Computed values

YCoNiB2 (space group I-4m2); TM; cell volume per atom 11.4 Å^3/atom
Ga3AlN3Sb (space group Cm), +2.4% biaxial strain in the (001) plane, other dimensions held; r2SCAN meta-GGA; calculated band gap 0.00 eV